DFT results

CrLi₄N₁₀Si₅ (Cm, no. 8); HSE; calculated smallest direct band-gap energy E_g,dir 2.51 eV
corundum-type O₃Ti₂ (R3̄c, no. 167); HSE; calculated smallest direct band-gap energy E_g,dir 0.50 eV
HfIn₂O₅ (P1̄, no. 2); r²SCAN; calculated smallest direct band-gap energy E_g,dir 2.82 eV
B₂CO₅ (Cmc2₁, no. 36); HSE; calculated smallest direct band-gap energy E_g,dir 9.72 eV
SrLa2MnO6 (Cmcm); HSE; calculated smallest direct band-gap energy E_g,dir 2.78 eV; mass per unit volume 5.81 g/cm³
MgN₆W₃ (R3m, no. 160); HSE; calculated smallest direct band-gap energy E_g,dir 2.28 eV
La₃Mn₂O₁₄Os₃ (C2, no. 5); r2SCAN+U; calculated smallest direct band-gap energy E_g,dir 0.48 eV
Cl₄MgTi (P2/c, no. 13); r2SCAN+rVV10; calculated smallest direct band-gap energy E_g,dir 1.07 eV
Mo₃Ni₂O₈ (P6₃mc, no. 186); HSE; calculated smallest direct band-gap energy E_g,dir 2.79 eV
Sr3ScMoO6 (R-3c); HSE; calculated smallest direct band-gap energy E_g,dir 2.46 eV
Ag₃O₄V (P2₁2₁2₁, no. 19); HSEsol; calculated smallest direct band-gap energy E_g,dir 2.12 eV; mass per unit volume 6.35 g/cm³; energy relative to competing phases 56 meV/atom
AlH₄Na (P2₁/c, no. 14); r2SCANh; calculated smallest direct band-gap energy E_g,dir 5.29 eV; mass per unit volume 1.50 g/cm³; vs lab value: AlH4Na (phase not stated): density = 1.28 g/cm³ (experimental density, tetragonal)
stannite Cu₂HgSiTe₄ (I4̄2m, no. 121); HSE; calculated smallest direct band-gap energy E_g,dir 0.88 eV
GaMnSi (Fdd2, no. 43); r²SCAN; calculated smallest direct band-gap energy E_g,dir 0.62 eV
Ga₂O₃ (I4/m, no. 87); r²SCAN; calculated smallest direct band-gap energy E_g,dir 3.47 eV; vs lab value: Ga2O3 (β, C2/m): smallest direct gap = 4.9 eV (ARPES)
FeO₃V (R3̄, no. 148); HSE; calculated smallest direct band-gap energy E_g,dir 1.86 eV; mass per unit volume 5.11 g/cm³; energy relative to competing phases 0 meV/atom
Mn₂O₅W (P2₁/c, no. 14); r2SCAN+U; calculated smallest direct band-gap energy E_g,dir 2.59 eV
CuO₃Pr (Pnma, no. 62), no spin; r2SCAN+U (remark: 4f levels left out); calculated smallest direct band-gap energy E_g,dir 0.35 eV
B₃CaH₃O₇ (P2₁/c, no. 14); r2SCAN0; calculated smallest direct band-gap energy E_g,dir 8.85 eV; mass per unit volume 2.60 g/cm³; energy relative to competing phases -4 meV/atom
HfN₂Zn (I4̄2d, no. 122), no spin; r²SCAN; calculated smallest direct band-gap energy E_g,dir 3.09 eV
monoclinic FLuO; r²SCAN; calculated smallest direct band-gap energy E_g,dir 5.29 eV
Bi₂O₇Sr₂ (Imma, no. 74); HSE; calculated smallest direct band-gap energy E_g,dir 1.86 eV
BaIrO₅ (P1̄, no. 2); HSE; calculated smallest direct band-gap energy E_g,dir 1.49 eV
Mo2OBr2Cl4 (P-1); HSE; calculated smallest direct band-gap energy E_g,dir 1.57 eV